Simulation summary

potassium lutetium bismuth oxide (K3LuBi2O8) (space group P-3m1) by DFT (LDA) (remark: doubtful: it includes the strain energy of another functional's geometry) → ΔHf -1.81 eV per atom